DFT results

Q: What does revTPSS give for cubic NbTaLi2O6 (Fm-3m)?
A: The formation enthalpy is -2.36 eV/atom.

Task: estimate the GGA-PBE result for orthorhombic MnSmRbS3 (Cmcm).
Answer: V/N 27.8 Å3/atom